{"compound": "perovskite KTaO3", "system": "(110) film at -2% biaxial strain, space group Cmmm, pseudocubic axes a ≤ b, single domain at 0 K and fixed strain", "method": "r2SCAN+rVV10 with PBEsol's Born charges and ε∞", "remark": "this method missed its lab check; a very soft mode makes the permittivity uncertain normal to the film; functionals disagree on whether it's polar; the soft mode is very sensitive to the pseudopotentials", "directionally averaged static relative permittivity ε_r": 298, "out-of-plane static dielectric constant": 620, "zero-frequency relative permittivity along a": 423, "static relative permittivity along the b axis": 423, "static dielectric constant along c": 47.8}